DFT results

## Zr2RhZn in Fm-3m
PET-OMAD-S (machine-learned potential) results
Voigt–Reuss–Hill shear modulus: 14.60 GPa
aggregate Young's modulus Y (VRH): 42.31 GPa
elastic stiffness constant C11: 149.5 GPa
elastic stiffness constant C12: 131.1 GPa
elastic stiffness constant C44: 19.86 GPa
Poisson's ratio (Voigt–Reuss–Hill average): 0.449

## LiSr₂AuO₄ in P4/mmm, tetragonal
DFT-PBEsol results
lowest optical phonon frequency at Γ (imaginary shown as negative): 98.87 cm⁻¹
average ε∞: 4.414
long-wavelength refractive index n∞ averaged over polarisation directions: 2.101

## CsRb₂RhF₆ in R3̄, rhombohedral
DFT (LDA) results
ΔEf: -2.53 eV per atom

## TiRhAg₂ in I4/mmm, tetragonal, at 3 GPa
DFT (LDA) results
electronic DOS in a window of about ±0.2 eV centered on the Fermi energy: 0.408 states/eV per atom
mean magnitude of the group velocity on the Fermi surface: 4.167 10⁵ m/s

## CdZn₂O₃ in Cmc2₁, orthorhombic
TM results
calculated minimum direct energy gap: 0.157 eV

## MgCuZn₂Se₄ in I4̄2m, tetragonal
PET-OMAD-S (machine-learned potential) results
compression modulus: 60 GPa

## MgZnCdSe₃ in P1, triclinic
DFT (r2SCAN) results
ΔEf: -1.02 eV per atom

## ordered Ta₀.₇₅Nb₀.₂₅AsS in Pm, monoclinic
DFT (r2SCAN) results
remark: without LO-TO splitting
maximum zone-center phonon frequency (no LO-TO splitting): 358 cm⁻¹

## HfFeCoGa in F-43m
hybrid DFT (HSE06) results
calculated minimum direct energy gap: 0.927 eV
Voigt–Reuss–Hill shear modulus: 137.8 GPa
aggregate Young's modulus Y (VRH): 335.5 GPa
elastic stiffness constant C11: 361.6 GPa
elastic stiffness constant C12: 116.2 GPa
elastic stiffness constant C44: 148.9 GPa

## TiGeSi in F222, orthorhombic
DFT-PBEsol results
electronic DOS in a window of about ±0.2 eV centered on the Fermi energy: 0.368 states/eV per atom
ħω_p (directional average): 4.986 eV
direction-averaged ρλ: 13.08 10⁻¹⁶ Ω m²

## LaAg₂GeSi in I4mm, tetragonal, +1.2% biaxial strain in the (001) plane
hybrid DFT (HSE06) results
calculated bandgap: 0.00 eV

## Mg4Al in I4/m
hybrid DFT (HSE06) results
calculated bandgap: 0.00 eV

## TiNbCo6 in P4/mmm
r²SCAN+rVV10 results
remark: doubtful
electronic DOS in a window of about ±0.2 eV centered on the Fermi energy: 0.745 states/eV per atom
spin polarization near the Fermi level: -60.11 %
largest local spin magnetic moment μ_spin: 1.600 Bohr magnetons

## Rb₂RuO₂Cl₄ in I4/mmm, tetragonal, on the lattice of Cs2RuO2Cl4
DFT (r2SCAN) results
remark: without LO-TO splitting
maximum zone-center phonon frequency (no LO-TO splitting): 911 cm⁻¹

## SnTiSSe₃ in P3m1, trigonal
DFT (LDA) results
electronic DOS in a window of about ±0.2 eV centered on the Fermi energy: 0.159 states/eV per atom

## Na₄RaP₂ in R3̄m, rhombohedral
hybrid DFT (HSE06) results
lowest optical phonon frequency at Γ (imaginary shown as negative): 57.14 cm⁻¹

## RbLiWO₄ in I4̄, tetragonal
DD-PBE0 results
calculated minimum direct energy gap: 8.718 eV

## Al6N2P3As in P3m1
hybrid DFT (HSE06) results
V/N: 17.2 A^3/atom

## Na₂PbCdCl₆ in R3, rhombohedral, +1.5% uniaxial strain along [1-100], other dimensions held
GW (G0W0 from HSE06) results
calculated bandgap: 5.85 eV

## Ca2PbBr6 in C2/m
GW (G0W0 from PBE) results
calculated minimum direct energy gap: 5.028 eV

## ScHfZr₂ in Cmmm, orthorhombic
PET-MAD-S 1.6 (machine-learned potential) results
V/N: 23.5 A^3/atom

## ordered Hg₀.₈Cd₀.₂S in R3m, rhombohedral
DFT-PBEsol results
Voigt–Reuss–Hill shear modulus: 16.04 GPa
aggregate Young's modulus Y (VRH): 44.22 GPa
elastic stiffness constant C11: 88.25 GPa
elastic stiffness constant C12: 49.87 GPa
elastic stiffness constant C13: 43.93 GPa
elastic stiffness constant C33: 93.00 GPa

## CoCu2In in P4/mmm, on the lattice of PdCu2In
DFT (r2SCAN) results
intraband plasma energy for polarisation parallel to the c axis: 6.288 eV
direction-averaged ρλ: 11.21 10⁻¹⁶ Ω m²
product of resistivity and electron mean free path in the ab plane: 11.08 10⁻¹⁶ Ω m²
ρ0λ along c: 11.48 10⁻¹⁶ Ω m²

## In2Se in P-3m1
DFT-PBEsol results
lowest optical phonon frequency at Γ (imaginary shown as negative): 83.39 cm⁻¹

## BaYCu₂Ge₂ in P3̄m1, trigonal
DFT (r2SCAN) results
ρ0λ along c: 28.26 10⁻¹⁶ Ω m²

## Ca₂Pt₃Ag in R3̄m, rhombohedral
DFT-PBEsol results
remark: without LO-TO splitting
maximum zone-center phonon frequency (no LO-TO splitting): 240 cm⁻¹

## La₂PdCuGe₂ in P6̄m2, hexagonal
DFT-PBEsol results
lowest optical phonon frequency at Γ (imaginary shown as negative): 23.01 cm⁻¹
phonon-limited basal-plane resistivity at room temperature: 53.55 μΩ cm
e-ph resistivity at room temperature (I ∥ c): 388.0 μΩ cm
dimensionless electron–phonon coupling λel-ph: 0.566
300 K electron mean free path: 3.614 nm

## ordered Ge₀.₅Si₁.₅C₃ in Cm, monoclinic
DFT-PBEsol results
remark: without LO-TO splitting
maximum zone-center phonon frequency (no LO-TO splitting): 1077 cm⁻¹

## LiAlS2 in I-42d
GW (G0W0 from r²SCAN) results
calculated minimum direct energy gap: 5.390 eV

## LiVOsGe in F4̄3m, cubic
hybrid DFT (HSE06) results
calculated minimum direct energy gap: 1.553 eV
harmonic mean of the directional hole effective masses: 0.491 mₑ

## InTiPt6 in P4/mmm
rev-vdW-DF2 results
ΔEf: -0.66 eV per atom

## ordered MgSe₀.₂Te₀.₈ in I4̄m2, tetragonal, -1% biaxial strain in the (001) plane
SCAN results
calculated minimum direct energy gap: 2.774 eV